First-principles data

1. AlCo3 (P-6m2), (11-20) surface, 7.7-Å-thick slab: WC density of states within about 0.2 eV of the Fermi level 0.955 states/eV per atom, spin polarisation near the Fermi level -56.57 %, largest spin moment on one atom 1.843 μB
2. CuNiY (Pmma), (100) surface, 10.0-Å-thick slab: WC (remark: doubtful) density of states within about 0.2 eV of the Fermi level 0.691 states/eV per atom
3. Nb4N5 (I4/m), (100) surface, 13.7 Å film: PBEsol density of states within about 0.2 eV of the Fermi level 0.317 states/eV per atom
4. Ag4In (R-3m), (10-11) surface, 10.3-Å-thick slab: r²SCAN (remark: doubtful) density of states within about 0.2 eV of the Fermi level 0.274 states/eV per atom
5. Mo7Ta (R-3m): r²SCAN density of states within about 0.2 eV of the Fermi level 0.446 states/eV per atom
6. Ba2InO4 (I4/mmm): mBEEF density of states within about 0.2 eV of the Fermi level 1.083 states/eV per atom
7. ordered Sr0.7Ca0.3 (P-1), (001) surface, 10.2-Å-thick slab: r²SCAN density of states within about 0.2 eV of the Fermi level 1.275 states/eV per atom
8. TaPdZn2 (P4/mmm): MS-PBEl density of states within about 0.2 eV of the Fermi level 0.403 states/eV per atom, mean Fermi velocity 5.715 10⁵ m/s
9. In2Mg7 (P-31m), (10-11) surface, 8.1-Å-thick slab: PBEsol density of states within about 0.2 eV of the Fermi level 0.435 states/eV per atom
10. Ca3RhSn3 (C2/m), (110) surface, 8.4 Å film: vdW-DF3-opt1 density of states within about 0.2 eV of the Fermi level 0.451 states/eV per atom
11. Cr2Mn3V4 (P-3m1), (0001) surface, 14.9-Å-thick slab: PBEsol density of states within about 0.2 eV of the Fermi level 0.829 states/eV per atom
12. Al3Hf3IrSi2 (P-62m), (10-10) surface, 22.7-Å-thick slab: HSE06 density of states within about 0.2 eV of the Fermi level 0.409 states/eV per atom
13. Al6Au2Pd (Immm), (001) surface, 19.0-Å-thick slab: MS0 density of states within about 0.2 eV of the Fermi level 0.401 states/eV per atom
14. FeGeYb (C2/m), (010) surface, 6.1-Å-thick slab: PBEsol (remark: doubtful) density of states within about 0.2 eV of the Fermi level 1.632 states/eV per atom
15. PtSbSe (Pmn2_1), (010) surface, 10.3-Å-thick slab: SCAN+rVV10 density of states within about 0.2 eV of the Fermi level 0.676 states/eV per atom
16. BaAgSn (P4/nmm), (100) surface, 4.9 Å film: r²SCAN (remark: doubtful) density of states within about 0.2 eV of the Fermi level 0.461 states/eV per atom
17. Ge2Pd6Sb (P-62m), (10-10) surface, 6.2-Å-thick slab: optB88-vdW density of states within about 0.2 eV of the Fermi level 0.324 states/eV per atom
18. Al2Co3Ga2 (R-3m), (0001) surface, 6.4-Å-thick slab: HSE06 density of states within about 0.2 eV of the Fermi level 0.536 states/eV per atom
19. Au2GdSi2 (I4/mmm), (100) surface, 8.5-Å-thick slab: r²SCAN density of states within about 0.2 eV of the Fermi level 0.400 states/eV per atom, spin polarisation near the Fermi level 30.50 %, largest spin moment on one atom 7.266 μB
20. CoHf5Ru4 (P4/mmm), (101) surface, 12.5-Å-thick slab: r²SCAN density of states within about 0.2 eV of the Fermi level 0.433 states/eV per atom
21. Ni4Ti (I4/m), (110) surface, 15.9-Å-thick slab: r²SCAN density of states within about 0.2 eV of the Fermi level 1.142 states/eV per atom
22. cobalt monogermanide (CoGe) (Pnma), (001) surface, 9.1-Å-thick slab: PBEsol density of states within about 0.2 eV of the Fermi level 0.798 states/eV per atom
23. Au2Cu2Sn (P4/mbm), (100) surface, 3.5 Å film: PBEsol (remark: doubtful) density of states within about 0.2 eV of the Fermi level 0.371 states/eV per atom
24. ordered YIn0.2Al0.8 (P4/mmm), (110) surface, 7.6-Å-thick slab: PBEsol density of states within about 0.2 eV of the Fermi level 1.075 states/eV per atom